First-principles data

Formula; Symmetry; System; Method; Remark; Result
dissociation of FeI(CO) into Fe(CO) and I in the gas phase; -; -; B2GP-PLYP-D3(BJ)//ωB97X-D3(BJ); "not checked against measurements; a ground state's spin is unsure"; energy required to break the bond at T = 0 K 3.77 eV
gaseous Mo(CO)2(N2); -; name: dicarbonyl(dinitrogen)molybdenum; binary-encounter-Bethe (BEB) theory on Hartree-Fock orbitals with an ωB97M-V threshold; "not checked against measurements; Hartree-Fock's electronic state may differ from DFT's"; "electron-impact ionisation rate coefficient for Maxwellian electrons at kT = 2 eV 1.1e-15 m³/s; electron-impact ionisation rate coefficient for Maxwellian electrons at kT = 3 eV 5.7e-15 m³/s; electron-impact ionisation rate coefficient for Maxwellian electrons at kT = 5 eV 2.6e-14 m³/s; electron-impact ionisation rate coefficient for Maxwellian electrons at kT = 10 eV 1.1e-13 m³/s"
Q³ α-cristobalite SiO₂(101) surface (4.9 SiOH nm⁻²); -; band of the umbrella of CH3 bonded to N (4 modes per cell) at the reacting site after the step O-H* + SiMe2(NMe2)2 → O-SiMe(NMe2)2* + CH4, cell area 1.6 nm²; DFT-PBEsol; "not checked against measurements; the product may have lower forms"; surface-normal component of the infrared intensity per cell 3.8 km/mol
e + AlI → Al+ + I- + e (ion-pair production, gas phase); -; -; CCSD(T)//ωB97X-D3(BJ); not checked against measurements; thermochemical threshold at 0 K 6.65 eV
Al6 cluster on Ta(110); -; lowest-energy structure lying parallel to the surface; r2SCAN+rVV10; -; "minimum Al–Al distance within the cluster 2.69 Å; shortest distance to a surface Ta atom 2.68 Å; sum of the Bader charges of the cluster atoms 0.14 e; net spin magnetisation of the cluster by Hirshfeld partitioning 0.0 μB; energy to detach the cluster from the support with its shape held frozen (positive if bound) 15.11 eV"
amorphous oxide with a metal composition of In:Ga:Zn = 3:1:1; -; "O atom (bonded to 2 In, 1 Ga and 1 Zn; to 1 In, 1 Ga and 1 Zn without the defect; 3.17 Å from the defect) at interstitial H (charge -1; as a hydroxyl; nearest metals In at 2.7 Å, In at 2.8 Å, In at 2.9 Å, Ga at 2.9 Å and Zn at 3.1 Å)"; DFT-r2SCAN; "not checked against measurements; a learned potential made the glass; it may ionize in a larger cell; metals trap two of the electrons, and in HSE06 such forms are almost never as stable as charge +1; includes a lasting rearrangement of the glass; without the cell's charged background, about 0.2 eV higher per unit of positive charge; with the core hole its sign may differ"; "initial-state O 1s core-level binding energy shift relative to the O average in the defect-free film -0.13 eV; O 1s binding energy shift in the initial-state approximation, relative to the same atom without the defect 0.28 eV"
amorphous oxide with a metal composition of In:Ga:Zn = 2:1:3; -; "O atom (bonded to 1 In, 1 Ga and 2 Zn; 3.75 Å from the defect) at interstitial H (charge +1; as a hydroxyl; nearest metals Zn at 2.5 Å, Zn at 2.5 Å, In at 2.7 Å, Zn at 2.7 Å and In at 3.0 Å)"; HSE06 on r2SCAN geometries; "such values missed their lab check; a learned potential made the glass"; ¹⁷O quadrupole coupling C_Q (eQV_zz/h) 2.34 MHz
N on O's site in amorphous InGaZnO4 (cooled at 270 K/ps); -; Fermi level at the conduction band minimum, against ½N2 and ½O2; HSE06 (relaxed in HSE06); "a learned potential made the glass; not checked against measurements, and a related check on crystals missed"; "σ(E_f) over sites, q = +1 0.46 eV; σ(E_f) over sites, q = 0 0.20 eV; σ(E_f) over sites, q = -1 0.33 eV"
amorphous gallium-zinc oxide (5:1 Ga:Zn); -; "O atom (bonded to 2 Ga; 2.74 Å from the defect) at interstitial H (charge -1; as H on metal; nearest metals Ga at 1.6 Å, Ga at 2.5 Å, Ga at 2.8 Å, Ga at 3.0 Å and Ga at 3.3 Å)"; DFT-r2SCAN; "such values missed their lab check; a learned potential made the glass; usually not the lowest form at this charge; the sign means little, as η is near 1"; "¹⁷O quadrupole coupling C_Q (eQV_zz/h) -5.26 MHz; EFG asymmetry parameter η 0.92"
Rh self-diffusion along the coincidence interface of Rh(111) with Si-terminated 3C-SiC(111); -; 4:3 coincidence cell, rotation angle 30°, SiC strained by 0.7% and 0.7%; DFT-PBEsol; "the same calculation in r2SCAN missed its lab check; an idealized interface; may depend on the cell's width"; "activation enthalpy of diffusion in the [1̄01] direction, including any defect formation enthalpy 3.35 eV; activation enthalpy of diffusion in the [12̄1] direction, including any defect formation enthalpy 3.35 eV"
AlSb; F-43m; interstitial Zn; r2SCAN+rVV10 with HSE06 band edges; "a charge may not be stable; a lower state may be missing"; maximum stable charge state, q_max 2 e
amorphous GaF₃; -; reaction Ga(acac)* + 2 F* → Ga vacancy + GaF2(acac)(g) at a top Ga atom (originally bonded to 5 F), 1.39 nm² surface cell; r2SCAN+rVV10; "not checked against measurements; one site of one small amorphous model"; E_des(etch product) 2.99 eV